{"formula": "InAs", "sg": "F-43m", "case": "titanium on an indium site at an antiphase domain boundary lying on (110), after sliding sideways from the ideal structure, charge +1", "xc": "PBEsol on r2SCAN geometries", "remark": "not checked against measurements; the reference site may not be converged", "segregation energy (on the site nearest the fault plane, negative if bound) [eV]": 0.688, "segregation energy (on the lowest site near the fault, negative if bound) [eV]": 0.024}
{"formula": "*CH3C + *O → *CH2C + *OH on Ir(111)", "xc": "rev-vdW-DF2", "remark": "not checked against measurements", "reaction energy (each species adsorbed separately) [eV]": 0.46}